Computed values

[r2SCANh] calcium yttrium hydride (CaY3H6) (space group R-3m): first-step weight loss due to H2 release = 1.93 %